First-principles data

monoclinic TaOI2 in C2/m, No. 12, free-standing 2D crystal, 1 ML | HSE06+D3 (remark: doubtful) | direction-averaged hole mass m_h (harmonic mean) 1.353 m₀
tetragonal Ni6PdPt2(100) surface in P4_2/mnm, No. 136, 11.5-Å-thick slab | GGA-PBEsol | average DOS within approximately ±0.2 eV of the Fermi level 1.634 states/eV per atom | spin polarization near the Fermi level -70.95 % | largest local spin magnetic moment μ_spin 0.861 μB
1T-PtS2 in P-3m1, Na substituting for Pt, 1 in 9 | LDA | calculated energy gap between occupied and unoccupied states 0.000 eV
BaZrO3 in I4/mcm, Au substituting for Zr, 1 in 8 | GGA-PBEsol | unit cell dimension a 5.909 Å | c-axis lattice parameter 8.309 Å | average of the 6 shortest interatomic distances from the doping site 2.088 Å | relative variation of the volume per atom -0.445 %